Si in Fd-3m, ordered alloy formed by replacing 1 out of every 16 Si atoms with C, neutral Si15C supercell, space group F-43m, uniaxial tension along [111], all other stress components relaxed / r2SCAN meta-GGA / transverse strain ε_[1-10] under an applied tensile strain of 1% -0.2 % / transverse strain ε_[1-10] under an applied tensile strain of 2.5% -0.4 % / transverse strain ε_[1-10] under an applied tensile strain of 5% -0.7 % / transverse strain ε_[1-10] under an applied tensile strain of 7.5% -1.1 % / transverse strain ε_[1-10] under an applied tensile strain of 8.8% -1.2 % / transverse strain ε_[1-10] under an applied tensile strain of 10% -1.3 %
cubic Mo in Im-3m, under [110] uniaxial tensile stress / r2SCAN meta-GGA / transverse strain ε⊥ orthogonal to [001] and the load under an applied tensile strain of 15% -4.8 % / transverse strain ε⊥ orthogonal to [001] and the load under an applied tensile strain of 17.5% -5.2 % / transverse strain ε⊥ orthogonal to [001] and the load under an applied tensile strain of 20% -5.6 %
cubic C in Fd-3m, stretched along [100] with all other stress components relaxed to a constant 2 GPa hydrostatic tension, stress and strain in excess of their hydrostatic values / r2SCAN meta-GGA / transverse strain ε_[010] under an applied tensile strain of 1% -0.1 % / transverse strain ε_[010] under an applied tensile strain of 2.5% -0.2 % / transverse strain ε_[010] under an applied tensile strain of 5% -0.3 % / transverse strain ε_[010] under an applied tensile strain of 7.5% -0.4 % / transverse strain ε_[010] under an applied tensile strain of 10% -0.4 % / transverse strain ε_[010] under an applied tensile strain of 12.5% -0.4 %
cubic W in Im-3m, under [100] uniaxial tensile stress / r2SCAN meta-GGA / transverse strain ε⊥ orthogonal to [010] and the load under an applied tensile strain of 15% -4.4 % / transverse strain ε⊥ orthogonal to [010] and the load under an applied tensile strain of 17.5% -5.3 % / transverse strain ε⊥ orthogonal to [010] and the load under an applied tensile strain of 20% -6.3 %
cubic InSb in F-43m, under [100] uniaxial tensile stress / r2SCAN meta-GGA / transverse strain ε⊥ orthogonal to [010] and the load under an applied tensile strain of 15% -4.1 % / transverse strain ε⊥ orthogonal to [010] and the load under an applied tensile strain of 17.5% -4.6 % / transverse strain ε⊥ orthogonal to [010] and the load under an applied tensile strain of 20% -5.1 % / transverse strain ε⊥ orthogonal to [010] and the load under an applied tensile strain of 22.5% -5.5 % / transverse strain ε⊥ orthogonal to [010] and the load under an applied tensile strain of 25% -6.2 % / transverse strain ε⊥ orthogonal to [010] and the load under an applied tensile strain of 27.5% -6.8 %
cubic CoSi2 in Fm-3m, CaF2-type, [100] compression, all other stresses relaxed to zero / r2SCAN meta-GGA / transverse strain ε⊥ orthogonal to [010] and the load under an applied compressive strain of 12% 4.7 %
rhombohedral GeTe in R3m, polar rhombohedral structure, in tension along [0001], other stresses relaxed / r2SCAN meta-GGA / transverse strain ε_[2-1-10] under an applied tensile strain of 8.8% -1.3 % / transverse strain ε_[2-1-10] under an applied tensile strain of 10% -1.5 % / transverse strain ε_[2-1-10] under an applied tensile strain of 11% -1.6 % / transverse strain ε_[2-1-10] under an applied tensile strain of 12.5% -1.8 % / transverse strain ε_[2-1-10] under an applied tensile strain of 15% -2.2 %
AlN in P63mc, ordered alloy with B on 1 of 6 Al sites, wurtzite structure, neutral Al5BN6 cell of symmetry P31m, in tension along [0001], other stresses relaxed / r2SCAN meta-GGA / transverse strain ε_[2-1-10] under an applied tensile strain of 8.8% -1.2 %